Calculated properties

formula	space group	system	functional	result
wurtzite aluminum nitride	#186	(Zr_Al + V_N) complex, charge +1, spin 1/2, about Cs symmetry, nucleus: Al with 4 N at 1.88 to 1.96 Å, 4.75 Å from the atom with the most spin	DD-PBE0 on HSE06 geometries	quadrupole coupling constant CQ(²⁷Al) 6.52 MHz; Voronoi atomic spin population ρ 0.006 electrons
sapphire (alumina)	-	(C_Al + C_Al) complex, charge +3, spin 1/2, about C1 symmetry, nucleus: Al with 6 O at 1.81 to 2.19 Å, 1.9 Å from the atom with the most spin	DFT-HSE06	quadrupole coupling constant CQ(²⁷Al) -5.43 MHz; asymmetry parameter of the electric-field-gradient (EFG) tensor 0.80; Voronoi atomic spin population ρ -0.004 electrons; atomic s spin population ρs (PAW sphere) -0.002 electrons; site-projected net spin of p character (PAW sphere) -0.004 electrons